First-principles data

Crystal  Space group  Method  Bulk modulus K [GPa]
GaAl7N8  Cm  r²SCAN  209
RbCrF₆  R3̄  r²SCAN+rVV10  24
SrMg4Pd2  P42/mnm  r²SCAN  54
LiBa₄CuO₄(CO₃)₂  I4̄2m  r²SCAN+U  77
PdThTe₂  P3m1  r²SCAN+rVV10  29
NiSc₇Cr₈Te₈O₄₈  P1̄  r²SCAN+U  175
Hf₂Rh₆H  Fm3̄m  r²SCAN  242
LiGdCu₄  F4̄3m  r²SCAN  93
ordered Hf₀.₇₅Zr₀.₁₂₅Ti₀.₁₂₅  P6̄m2  r²SCAN  108
CuCd16Sn15As24P8  P1  r²SCAN+rVV10  60
Cu₂VO₃(PO₄)  Cm  r²SCAN+U+rVV10  103
Hf₃MnFe₈  R3m  r²SCAN  154
Ta₃Ir₄Al  P4/mmm  r²SCAN  286
FeGaTeO₆  P3̄1c  r²SCAN  187
Ir₂Sn₃  P6₃/mmc  r²SCAN  147
α-NaMnO₂  -  r²SCAN+U  105
HoPd₂Al₃  P6/mmm  r²SCAN  126
PbZrO₄  I4₁/a  r²SCAN  172
6H-BaTcO3  P63/mmc  r²SCAN+rVV10  148
Ti₃PdZn₂  P4mm  PBEsol  139
Mg8InSb7F40  P1  r²SCAN  50
RuBe3  I4/mmm  r²SCAN  189
Ni₂HfSi  P6₃/mmc  r²SCAN  197
CsCu₃O₂  P3̄m1  r²SCAN  21